individual Zr atom on an uncovered ZrN(100) substrate
functional: r²SCAN+rVV10
remark: the program warned about an electronic state
shortest adatom–N bond length at the saddle point of the hop with the lowest activation energy: 2.16 Å
saddle-point height over the outermost atom of the clean surface, lowest-energy hopping path: 1.84 Å
Bader charge in the transition state (TS) of the easiest hop: 0.53 e
size of the adatom's Hirshfeld spin moment at the activated state of the easiest hop: 0.00 μ_B